First-principles data

Within r2SCAN+rVV10, Ca- and Nb-codoped o-HfO₂ (Pca2₁), Ca at 6.25% and Nb at 12.5% of the cation sublattice (cell and ions relaxed to zero stress, single Hf₂₆Nb₄Ca₂O₆₄ SQS cell, single-domain state, 1 along the long axis, 3 along P measured from the fluorite phase) (remark: not checked against measurements; linear only in small strains) is found to have a stiffness tensor element c44 of 82 GPa, a stiffness tensor element c55 of 82 GPa and a stiffness tensor element c66 of 125 GPa. polar o-phase ZrO₂ (Pca2_1) doped with Sr on 3.12% of cation sites, with 1.56% of the O sites vacant for charge compensation and a further 1.56% vacant uncompensated (cell and ions relaxed to zero stress, single Zr₃₁SrO₆₂ SQS cell, single-domain state, 1 along the long axis, 3 along P measured from the fluorite phase) was studied in DFT (PBEsol) (remark: not checked against measurements), where its stiffness tensor element c44 equals 76 GPa, its stiffness tensor element c55 equals 76 GPa and its stiffness tensor element c66 equals 104 GPa.